PBE+D3(BJ) run on ordered GaSe0.75S0.25 (P-6m2, No. 187) finished: average electron effective mass = 0.16 m_e
PBEsol run on BaSrFeBiO6 (F-43m, No. 216), +3.6% biaxial strain parallel to (001), zero out-of-plane strain (remark: not the ground state; doubtful) finished: N(E) within ~0.2 eV of EF = 0.059 states/eV per atom, spin polarization around the Fermi energy = -37.63 %, strain energy per atom = 31.47 meV per atom